| formula | space group | functional | result | lab value |
|---|---|---|---|---|
| MgNi7 | Fm-3m | r2SCAN | volume magnetization μ_0M 0.54 T; spin polarization of the density of states at the Fermi level -64 % | - |
| Y2Cu7Al | P-4m2 | r2SCAN | CIE 1976 lightness 84; a* coordinate in CIELAB color space 4; CIELAB b* 14; chroma C* 14 | - |
| Rb4LaU3Te8 | R-3m | r2SCAN+rVV10 | effective density of states for holes at T = 300 K 2.4e+19 cm^-3; splitting between the top valence band and the next same-spin band 0.12 eV; absolute energy difference between the majority- and minority-spin VBMs 1.61 eV | - |
| Sc7Sn3N2 | Cmmm, No. 65 | r2SCAN | worst-axis ρ_0λ 29.5 ×10⁻¹⁶ Ω m²; spin polarization of the current 9 % | - |
| Cr2O5 | P212121, No. 19 | r2SCAN+U | T_ord (mean field) 910 K; θ_CW 910 K; width of the magnon spectrum 408 meV; spin-wave stiffness coefficient 108 meV Å²; exchange stiffness constant 0.90 pJ/m | Cr2O5 (phase not stated): Curie-Weiss temperature -140 K |
| Sc2NpPuO8 | Cmmm, No. 65 | r2SCAN | effective density of states for holes at T = 300 K 4.6e+20 cm^-3; splitting between the top valence band and the next same-spin band 0.24 eV; absolute energy difference between the majority- and minority-spin VBMs 1.28 eV | - |
| Fe2ZnC | R-3m, No. 166 | r2SCAN | magnetization M 0.00 Bohr magnetons per atom | - |
| HfGeS4 | Cmc21, No. 36 | r2SCAN+rVV10 | electron effective mass m_e* along the a direction 0.31 m0; c-axis electron effective mass 1.6 m0; electron effective mass along the b axis 1.7 m0 | - |